First-principles data

- gaseous GeH3SiH3: ωB97X-D3(BJ) dipole moment 0.12 D
- polar orthorhombic (Pca21) Hf0.5Zr0.5O2 with Al on 6.25% of the cation sites and compensating vacancies on 1.56% of the O sites, (111) film at +1% biaxial strain, one quasi-random Hf15Zr15Al2O63 cell: r2SCAN+rVV10 effective coordination number of Al 5.1, mean bond length of Al 1.913 Å, effective coordination number of Hf 6.5, mean bond length of Hf 2.128 Å, effective coordination number of Zr 6.5, mean bond length of Zr 2.138 Å